First-principles data

When Co3TeO8 [P2/c] is calculated with r²SCAN+U+rVV10, the distance between the nearest cobalt and oxygen atoms is 1.84 Å and the distance between the nearest tellurium and oxygen atoms is 1.93 Å. We ran r²SCAN on KCuP2S5 [P21/c] and found that its distance between the nearest phosphorus and sulfur atoms is 1.97 Å, its distance between the nearest copper and sulfur atoms is 2.26 Å and its distance between the nearest potassium and sulfur atoms is 3.30 Å. We ran r²SCAN on LaAg2In3 [Immm] and found that its shortest Ag–Ag bond length is 2.72 Å, its shortest In–In bond length is 2.74 Å, its distance between the nearest silver and indium atoms is 2.77 Å and its distance between the nearest lanthanum and silver atoms is 3.35 Å. We ran r²SCAN on La2Ir3PdGe4 [P-4m2] and found that its distance between the nearest iridium and germanium atoms is 2.46 Å, its distance between the nearest palladium and germanium atoms is 2.54 Å and its distance between the nearest lanthanum and germanium atoms is 3.26 Å. When BaAlIrO6 [P312] is calculated with r²SCAN, the distance between the nearest aluminum and oxygen atoms is 1.90 Å, the distance between the nearest iridium and oxygen atoms is 1.90 Å and the distance between the nearest barium and oxygen atoms is 2.69 Å. When Rb2Tl2Cl5 [Ima2] is calculated with r²SCAN+rVV10, the distance between the nearest thallium and chlorine atoms is 2.70 Å and the distance between the nearest rubidium and chlorine atoms is 3.27 Å. We ran r²SCAN on Ru2OF5 [P3121] and found that its distance between the nearest ruthenium and oxygen atoms is 1.80 Å and its distance between the nearest ruthenium and fluorine atoms is 2.00 Å. We ran r²SCAN+rVV10 on Ag2CuIBr2 [Cmc21] and found that its distance between the nearest copper and bromine atoms is 2.44 Å, its distance between the nearest copper and iodine atoms is 2.57 Å and its distance between the nearest silver and bromine atoms is 2.67 Å. When ScMgGa2 [Cmcm] is calculated with r²SCAN, the shortest Ga–Ga bond length is 2.51 Å, the distance between the nearest magnesium and gallium atoms is 2.80 Å and the distance between the nearest scandium and gallium atoms is 2.88 Å. When RbVO(PO4) [P212121] is calculated with r²SCAN+U, the distance between the nearest phosphorus and oxygen atoms is 1.52 Å, the distance between the nearest vanadium and oxygen atoms is 1.59 Å and the distance between the nearest rubidium and oxygen atoms is 2.86 Å. When Ag4USe5 [I4/m] is calculated with r²SCAN, the distance between the nearest silver and selenium atoms is 2.74 Å and the distance between the nearest uranium and selenium atoms is 2.77 Å. When FeCo2 [I4/mmm] is calculated with r²SCAN, the shortest Co–Co bond length is 2.42 Å and the shortest Fe–Fe bond length is 2.50 Å. We ran r²SCAN on ScMg3Pd12 [P4/mmm] and found that its distance between the nearest magnesium and palladium atoms is 2.78 Å, its shortest Pd–Pd bond length is 2.78 Å and its distance between the nearest scandium and palladium atoms is 2.79 Å. When LaPdBi2 [I4/mmm] is calculated with r²SCAN+rVV10, the distance between the nearest palladium and bismuth atoms is 2.79 Å, the shortest Bi–Bi bond length is 3.32 Å and the distance between the nearest lanthanum and palladium atoms is 3.33 Å. We ran r²SCAN on Sr2MgPd4Sb3 [P-4m2] and found that its distance between the nearest palladium and antimony atoms is 2.63 Å, its distance between the nearest magnesium and palladium atoms is 2.68 Å and its distance between the nearest strontium and antimony atoms is 3.46 Å. When Ru2Si [Pnma] is calculated with r²SCAN, the distance between the nearest ruthenium and silicon atoms is 2.44 Å. When NaLi2MnO4 [Pmn21] is calculated with r²SCAN+U, the distance between the nearest manganese and oxygen atoms is 1.69 Å, the distance between the nearest lithium and oxygen atoms is 1.95 Å and the distance between the nearest sodium and oxygen atoms is 2.26 Å. When Ti4CrIn3 [P4/mmm] is calculated with r²SCAN, the distance between the nearest titanium and chromium atoms is 2.59 Å and the distance between the nearest titanium and indium atoms is 2.95 Å. We ran r²SCAN on EuGa4 [I4/mmm] and found that its shortest Ga–Ga bond length is 2.46 Å and its distance between the nearest europium and gallium atoms is 3.33 Å. We ran r²SCAN on Rb2Cr2UO10 [P-1] and found that its distance between the nearest chromium and oxygen atoms is 1.58 Å, its distance between the nearest uranium and oxygen atoms is 1.78 Å and its distance between the nearest rubidium and oxygen atoms is 2.77 Å. When Cs3Ce2AgSe6 [C2/m] is calculated with r²SCAN+rVV10, the distance between the nearest cerium and selenium atoms is 2.86 Å, the distance between the nearest silver and selenium atoms is 2.92 Å and the distance between the nearest cesium and selenium atoms is 3.54 Å. When Ni3PdGa3Al [R3] is calculated with r²SCAN, the distance between the nearest nickel and gallium atoms is 2.40 Å, the distance between the nearest nickel and aluminum atoms is 2.44 Å and the distance between the nearest palladium and gallium atoms is 2.48 Å. We ran r²SCAN+rVV10 on Li2Ca2BiSb [P-6m2] and found that its distance between the nearest lithium and bismuth atoms is 2.73 Å, its distance between the nearest lithium and antimony atoms is 2.73 Å and its distance between the nearest lithium and calcium atoms is 3.34 Å. When CeIr3 [P63/mmc] is calculated with r²SCAN, the shortest Ir–Ir bond length is 2.63 Å and the distance between the nearest cerium and iridium atoms is 3.03 Å.